Computed values

a-InGaZnO$_{4}$ (6.9 OH/nm²), Ga atom (bonded to 3 C, and to O of the surface) of intact adsorbed GaEt3, coverage 0.86 per nm² by HSE06 ΔSCF on r²SCAN+rVV10 geometries (remark: its lab check passed, but had no case like this; one small patch, and a learned potential made the glass; the surface is metastable, as it has a lower form; its calibration, in a metal, may not carry over) -> E$_{B}$(Ga 2p3/2) (adsorbate-free surface E$_{vac}$ = 0, calibrated to one experimental line) 1120.85 eV
Q³ α-cristobalite SiO$_{2}$(101) surface (4.9 SiOH nm⁻²), band of the antisymmetric C-H stretch of CH3 bonded to C (2 modes per cell) at the reacting site after the step O-H* + Si(nPr)(OMe)3 → O-Si(nPr)(OMe)2* + MeOH, 1.6 nm² cell by r²SCAN+rVV10 (remark: such values missed their lab check in r2SCAN+rVV10; the product may have lower forms) -> mean harmonic wavenumber weighted by IR intensity 3088 cm⁻¹, Morse-corrected vibrational frequency 2962 cm⁻¹, harmonic frequency with H replaced by D 2286 cm⁻¹